Crystal	Functional	Remark	Inter-sample SD of the (+1/-1) defect transition level from each charge state's minimum-energy site (non-hydride configurations excluded at q = -1) [eV]
H_i defect in amorphous In-Sn-Zn oxide, cation ratio In:Sn:Zn = 4:1:1	HSE	a learned potential made the glass; not checked against measurements; the RPA puts such levels lower in energy	0.11